{"formula": "CaInZn2 (001)", "sg": "#51", "case": "terminated by In over Ca", "xc": "DFT (r2SCAN)", "shift of the outer In atoms toward the vacuum, relative to the slab midplane [angstrom]": 0.01}
{"formula": "NiSi3Y (010)", "sg": "#65", "case": "terminated by 2 Si over Ni", "xc": "DFT (r2SCAN)", "shift of the outer Si atoms toward the vacuum, relative to the slab midplane [angstrom]": 0.23}
{"formula": "AgF6Ir (01-12)", "sg": "#148", "case": "terminated by F over 2 F", "xc": "DFT (r2SCAN)", "shift of the outer F atoms toward the vacuum, relative to the slab midplane [angstrom]": 0.06}
{"formula": "O9Si3SrTi (0001)", "sg": "#188", "case": "terminated by a half-occupied layer of SrTi over 3 O", "xc": "DFT (r2SCAN)", "shift of the outer Ti atoms toward the vacuum, relative to the slab midplane [angstrom]": -0.48, "shift of the outer Sr atoms toward the vacuum, relative to the slab midplane [angstrom]": -0.08}
{"formula": "Ag3BiCd2O6 (001)", "sg": "#12", "case": "terminated by a half-occupied layer of Ag over 3 O", "xc": "DFT (r2SCAN)", "shift of the outer Ag atoms toward the vacuum, relative to the slab midplane [angstrom]": -0.71}
{"formula": "O12Pb4TiZr3 (010)", "sg": "#8", "case": "terminated by a half-occupied layer of Pb2Zr2O2 over O", "xc": "DFT (r2SCAN)", "shift of the outer Zr atoms toward the vacuum, relative to the slab midplane [angstrom]": -0.14, "shift of the outer O atoms toward the vacuum, relative to the slab midplane [angstrom]": 0.28, "shift of the outer Pb atoms toward the vacuum, relative to the slab midplane [angstrom]": -0.44}
{"formula": "B3TaV (131)", "sg": "#63", "case": "terminated by B over B and VB", "xc": "DFT (r2SCAN)", "shift of the outer B atoms toward the vacuum, relative to the slab midplane [angstrom]": -0.15}
{"formula": "Ge3SSe2 (131)", "sg": "#12", "case": "terminated by Ge3SSe2 over Ge3SSe2", "xc": "DFT (r2SCAN)", "shift of the outer Se atoms toward the vacuum, relative to the slab midplane [angstrom]": -0.13, "shift of the outer S atoms toward the vacuum, relative to the slab midplane [angstrom]": -0.24}